DFT results

Rh2CuSe4 (I4_1/amd), neutral Se(i) center, 28 atoms per supercell, pure elements as reference by r2SCAN meta-GGA (remark: doubtful: it includes the strain energy of another functional's geometry) -> energy of formation 2.87 eV
Al2Ga3P5 (Cm), neutral Ga(Al) center (site 2 of 2), 30 atoms per supercell, pure elements as reference by DFT (PBEsol) (remark: doubtful: it includes the strain energy of another functional's geometry) -> energy of formation 0.35 eV
Zr3SiO8 (P-43m), neutral V(Zr) center, 48 atoms per supercell, pure elements as reference by MACE-MPA-0 (machine-learned potential) -> energy of formation 15.38 eV
AlInN2 (P3m1), neutral V(N) center (site 1 of 8), 48 atoms per supercell, pure elements as reference by PBE+D3(BJ) (remark: doubtful: it includes the strain energy of another functional's geometry) -> energy of formation 4.75 eV
GeSi2N4 (Imma), neutral Si vacancy (4-fold site), 56-atom cell, from the pure elements by r2SCAN meta-GGA -> energy of formation 10.78 eV
Si6Ge3CSn2 (P1), neutral C-on-Ge antisite (next to 1 C), 36-atom cell, from the pure elements by DFT-LDA (remark: doubtful: it includes the strain energy of another functional's geometry) -> energy of formation 2.73 eV
MgGeO3 (C2/m), neutral O vacancy (next to 3 Ge and 1 Mg), 30-atom cell, from the pure elements by DFT-LDA (remark: doubtful: it includes the strain energy of another functional's geometry) -> energy of formation 4.69 eV
ferroelectric LiNbO3 (R3c), neutral Li vacancy, 40-atom cell, from the pure elements by DFT-LDA (remark: doubtful: it includes the strain energy of another functional's geometry) -> energy of formation 5.51 eV
InAlPSb (Pmm2), neutral Sb vacancy, 32-atom cell, from the pure elements by DFT-LDA (remark: doubtful: it includes the strain energy of another functional's geometry) -> energy of formation 2.60 eV
Sc2InAlO6 (R3), neutral O vacancy (site 1 of 2), 40-atom cell, from the pure elements by BLYP (remark: doubtful: it includes the strain energy of another functional's geometry) -> energy of formation 4.36 eV
Zn5MgO6 (P3m1), neutral V(O) center (site 6 of 6), 36 atoms per supercell, pure elements as reference by DFT (PBEsol) (remark: doubtful: it includes the strain energy of another functional's geometry) -> energy of formation 5.41 eV
C (I4_1/amd), neutral H(i) center, biaxially strained by -1% in the (001) plane, supercell of 32 atoms, pure-element chemical potentials by DFT (PBEsol) -> energy of formation 5.38 eV